First-principles data

r2SCAN on HSE06 geometries run on α-Al2O3 (R-3c), Mg on Al's site next to Si on Al's site, charge +1, spin 1/2, about C1 symmetry, nucleus: Al with 6 O at 1.83 to 1.98 Å, 1.87 Å from the atom with the most spin (remark: the isotropic part lacks core polarization) finished: ²⁷Al isotropic hyperfine coupling constant = -20.4 MHz, ²⁷Al anisotropic hyperfine constant b (A∥ = a + 2b) = 0.59 MHz
PBEsol on HSE06 geometries run on wurtzite AlN (No. 186), substitutional Zn impurity at the Al site neighboring a substitutional Zn impurity at the Al site, charge +1, spin 3/2, about Cs symmetry, nucleus: Al with 4 N at 1.86 to 1.89 Å, 1.89 Å from the atom with the most spin (remark: the isotropic part lacks core polarization) finished: ²⁷Al isotropic hyperfine coupling constant = -10.1 MHz, ²⁷Al anisotropic hyperfine constant b (A∥ = a + 2b) = 0.41 MHz